## wolfram (W) in Pm$\bar{3}$n, vacancy-mediated Au diffusion, on W's site, paired with a vacancy of W
r²SCAN results
Bader atomic charge of gold in the transition-state configuration: -1.05 e
transition-state gold magnetic moment: 0 μB
saddle-point relaxation volume: -4.0 Å³
d$_{min}$(Au-W) at the TS: 2.60 angstrom

## hafnium(IV) carbide (HfC) in Fm$\bar{3}$m, Au$_{\mathrm{Hf}}$ center
r²SCAN results
QTAIM atomic charge q(Au): 0.34 e
local magnetic moment on Au: 0 μB
relaxation volume ΔV$_{rel}$: -0.7 Å³
nearest Au–C separation: 2.34 angstrom